First-principles data

At the r²SCAN level, Sc5GaS4 (I4/m) shows a V/N of 18.4 Å3/atom.